Computed values

At the r²SCAN level, a (1 1 0)-oriented rock salt silver bromide surface (14.0 Å thick layer) shows a mean distance to the nearest neighbour of 2.823 Å, a distance between the film's outermost nuclei of 12.38 Å and a shortest distance between two atoms of 2.751 Å.